Calculated properties

## Cl at the coincidence boundary between Mo (110) and 3C-SiC (111) terminated by Si, one solute atom per 0.84 nm², matched at 6:5 surface cells, rotated by 19.5°, SiC strained by 2.3% and 0.2%
RPBE results
remark: the same calculation in r2SCAN missed its lab check; an idealized interface, with no sites tried inside the SiC
solute-induced change in the work of separation per solute atom in the Rice-Wang model, solute on the Mo side after fracture (negative = embrittling): -3.89 eV